Computed values

the reaction IrH(PF3)4(g) + 1/4 CH3CH2I(g) → Ir(s) + 4 PF3(g) + 1/2 CH4(g) + 1/4 HI(g)
functional: CCSD(T) with measured sublimation enthalpies
heat of reaction at 298 K (ΔH): 2.28 eV